{"compound": "In2AlGaP3As", "space_group": "Pm", "method": "LDA", "remark": "doubtful: it includes the strain energy of another functional's geometry", "E_mix (ref. In2Ga2P3As and In2Al2P3As, both R3m) [meV per atom]": 1.158}